First-principles data

Calculations on the orthorhombic perovskite AlScO3(100) surface (10.4 Å slab) with HSE06 hybrid DFT yield a surface energy per unit area of 1.70 J/m2.